Calculated properties

- baddeleyite-type HfO2, La_Hf–Ta_Hf, charge +1, spin 1/2, about C1 symmetry, nucleus: Hf with 7 O at 2.02 to 2.49 Å, 2.04 Å from the atom with the most spin: HSE06 (remark: the isotropic part lacks core polarization) isotropic hyperfine coupling constant of ¹⁷⁷Hf -22.0 MHz, dipolar ¹⁷⁷Hf hyperfine coupling constant T (A∥ = a_iso + 2T) -0.96 MHz